DFT results

Within PET-OMat-S (machine-learned potential), Cu2CoSiS4 (Pc) (remark: not the ground state; without LO-TO splitting) is found to have a highest Γ-point phonon frequency of 467 cm^-1.
Within PET-MAD-S 1.6 (machine-learned potential), CaRhN (P4/mmm, #123) (remark: without LO-TO splitting) is found to have a highest Γ-point phonon frequency of 816 cm^-1.
LiGeNO (R3m, #160) was studied in SevenNet-l3i5 (machine-learned potential) (remark: without LO-TO splitting), where its highest Γ-point phonon frequency equals 745 cm^-1.
AuGaSe$_{2}$ (I$\bar{4}$2d, #122) (fixed AgGaSe$_{2}$ cell) was studied in PET-MAD-S 1.6 (machine-learned potential) (remark: without LO-TO splitting), where its highest Γ-point phonon frequency equals 226 cm^-1.
V$_{2}$Ru$_{3}$Zn (P4/mmm, #123) (-0.8% uniaxial strain parallel to [001]) was studied in PET-OMAD-S (machine-learned potential) (remark: without LO-TO splitting), where its highest Γ-point phonon frequency equals 319 cm^-1.
Within PET-OMat-S (machine-learned potential), HfZr$_{3}$Ti$_{2}$N$_{6}$ (P$\bar{3}$m1, #164) (remark: without LO-TO splitting) is found to have a highest Γ-point phonon frequency of 534 cm^-1.
Within PBEsol, V$_{8}$Rh (I4/mmm, #139) (+2.4% [001] uniaxial strain, lateral dimensions fixed) (remark: without LO-TO splitting) is found to have a highest Γ-point phonon frequency of 319 cm^-1.
Within HSE06+D3(BJ), GdFClI (R3m, #160) (remark: without LO-TO splitting) is found to have a highest Γ-point phonon frequency of 343 cm^-1.
MgHgO2 (R-3m) was studied in SevenNet-0 (machine-learned potential) (remark: without LO-TO splitting), where its highest Γ-point phonon frequency equals 716 cm^-1.
RaInO$_{6}$I (P312, #149) was studied in r2SCAN (remark: without LO-TO splitting), where its highest Γ-point phonon frequency equals 690 cm^-1.
Within r2SCAN, niobium tungsten ruthenium silicide (NbWRu6Si4) (I4/mmm) (remark: without LO-TO splitting) is found to have a highest Γ-point phonon frequency of 424 cm^-1.
TiNi$_{2}$B$_{2}$ (I4/mmm, #139) was studied in PBEsol (remark: without LO-TO splitting), where its highest Γ-point phonon frequency equals 830 cm^-1.
Within PET-MAD-S 1.6+D3(BJ) (machine-learned potential), HHgCl$_{3}$ (P$\bar{1}$, #2) (remark: without LO-TO splitting) is found to have a highest Γ-point phonon frequency of 2681 cm^-1.
Within HSE06, SrLa$_{2}$Ga$_{3}$ (P4/mmm, #123) (remark: without LO-TO splitting) is found to have a highest Γ-point phonon frequency of 135 cm^-1.
Within PBEsol, Mg$_{3}$ZnS$_{4}$ (P4/mmm, #123) (remark: without LO-TO splitting) is found to have a highest Γ-point phonon frequency of 319 cm^-1.
Within PBEsol, BaSeBr (Immm, #71) (-1.5% uniaxial strain parallel to [010]) (remark: without LO-TO splitting) is found to have a highest Γ-point phonon frequency of 269 cm^-1.
Within r2SCAN, SrCr$_{2}$C$_{2}$ (I4/mmm, #139) (-0.5% (001) biaxial strain) (remark: without LO-TO splitting) is found to have a highest Γ-point phonon frequency of 574 cm^-1.
CaPb$_{2}$SnTe$_{4}$ (P2/m, #10) (+2.4% [001] uniaxial strain, lateral dimensions fixed) was studied in HSE06 (remark: without LO-TO splitting), where its highest Γ-point phonon frequency equals 165 cm^-1.
Within rev-vdW-DF2, CsKPdSi2 (P-6m2) (remark: without LO-TO splitting) is found to have a highest Γ-point phonon frequency of 634 cm^-1.
Hf$_{2}$SSe$_{2}$Te (P3m1, #156) was studied in r²SCAN+rVV10 (remark: without LO-TO splitting), where its highest Γ-point phonon frequency equals 296 cm^-1.
Within PET-OMat-S (machine-learned potential), Ga3AlP2Sb2 (Amm2) (remark: without LO-TO splitting) is found to have a highest Γ-point phonon frequency of 382 cm^-1.
Within PBEsol, MgTe (Fm-3m) (remark: without LO-TO splitting) is found to have a highest Γ-point phonon frequency of 156 cm^-1. Experimentally, MgTe (phase not stated) has a zone-centre TO phonon of 235 cm⁻¹ (300 K, Raman spectroscopy).
MgScCu$_{4}$ (F$\bar{4}$3m, #216) (-2% uniaxial strain parallel to [111]) was studied in HSE06 (remark: without LO-TO splitting), where its highest Γ-point phonon frequency equals 290 cm^-1.
Within BEEF-vdW, 1T-VSe$_{2}$ (P$\bar{3}$m1, #164) (sheared by +4.5% between the [1$\bar{1}$00] and [11$\bar{2}$0] axes) (remark: without LO-TO splitting) is found to have a highest Γ-point phonon frequency of 319 cm^-1.